Simulation summary

GFN1-xTB (tight binding) run on InGaN₂ (No. 156), at 3 GPa finished: wavenumber of the lowest-lying optical phonon at the Brillouin zone centre (negative if imaginary) = 77.03 cm⁻¹
GGA-PBEsol run on NiCd4 (I4/mmm) finished: wavenumber of the lowest-lying optical phonon at the Brillouin zone centre (negative if imaginary) = 49.46 cm⁻¹
MACE-MPA-0 (machine-learned potential) run on CaCo₂TiO₆ (No. 155) finished: wavenumber of the lowest-lying optical phonon at the Brillouin zone centre (negative if imaginary) = -344.4 cm⁻¹
PBE+D3 run on 1T-stannic selenide (No. 164), +0.5% uniaxial strain along [11-20] finished: wavenumber of the lowest-lying optical phonon at the Brillouin zone centre (negative if imaginary) = 119.8 cm⁻¹
PET-OMat-S (machine-learned potential) run on Cs2PbCdBr6 (P4/mmm) finished: wavenumber of the lowest-lying optical phonon at the Brillouin zone centre (negative if imaginary) = -26.36 cm⁻¹
PET-OMat-S+D3(BJ) (machine-learned potential) run on MoSeTe (No. 160) finished: wavenumber of the lowest-lying optical phonon at the Brillouin zone centre (negative if imaginary) = 139.4 cm⁻¹
GGA-PBEsol run on Al₃P₂As (No. 156) finished: wavenumber of the lowest-lying optical phonon at the Brillouin zone centre (negative if imaginary) = 75.04 cm⁻¹, ε∞ (isotropic average) = 8.703, orientationally averaged refractive index in the long-wavelength limit = 2.950, birefringence (ne − no) = -0.002
GGA-PBE run on NiCdZn2 (P4/mmm) finished: wavenumber of the lowest-lying optical phonon at the Brillouin zone centre (negative if imaginary) = 57.10 cm⁻¹
GGA-PBEsol run on cubic perovskite lead metastannate finished: wavenumber of the lowest-lying optical phonon at the Brillouin zone centre (negative if imaginary) = -114.5 cm⁻¹, ε∞ (isotropic average) = 6.260, orientationally averaged refractive index in the long-wavelength limit = 2.502, birefringence (ne − no) = 0.000
CHGNet 0.3.0 (machine-learned potential) run on antifluorite dimagnesium stannide, at 1 GPa finished: wavenumber of the lowest-lying optical phonon at the Brillouin zone centre (negative if imaginary) = 162.7 cm⁻¹
MACE-MPA-0 (machine-learned potential) run on Hf₃V₂N₅ (No. 166) finished: wavenumber of the lowest-lying optical phonon at the Brillouin zone centre (negative if imaginary) = 66.14 cm⁻¹
PET-OMat-S (machine-learned potential) run on Au₃Ag₂ (No. 123) finished: wavenumber of the lowest-lying optical phonon at the Brillouin zone centre (negative if imaginary) = 35.67 cm⁻¹